Calculated properties

When Be8Se7O [P3m1] is calculated with GGA-PBEsol, the electron effective mass m* is 0.36 m₀.
When FeGaAl [I4mm] is calculated with r²SCAN (remark: doubtful: the gap is so narrow that the bands may be inverted), the harmonic mean of the directional hole effective masses is 0.238 m₀.
We ran GGA-PBEsol on Pd₂InSb [P2₁/c] and found that its shortest interatomic distance d_min is 2.643 Å.
We ran HISS on a sheet of YSiTe3 [P-31m] (3 layers) and found that its ionization potential (IP) is 6.44 eV.
We ran HSE on Na4Lu4Se5S3 [Cm] and found that its theoretical band gap Eg is 2.91 eV.
We ran AM05 on silicon-site gallium (GaSi) (site 4 of 8) in SnGeSi₄ [Pm] (1 out of 16) (remark: doubtful: it includes the strain energy of another functional's geometry) and found that its ΔE_sub is -0.16 eV.
When neutral germanium on the silicon site (GeSi) (site 2 of 2) in Pt₂Pd₄GeSi₂ [P1] (supercell size: 27 atoms, reference: pure elements) is calculated with r2SCAN+D3(BJ)+SOC (remark: doubtful: it includes the strain energy of another functional's geometry), the defect formation energy is 0.79 eV.
We ran GGA-PBEsol on a (110)-oriented surface of Nb₄Mn₅Al [P4/mmm] (4.3 Å thick layer) and found that its E_surf is 2.42 J m⁻².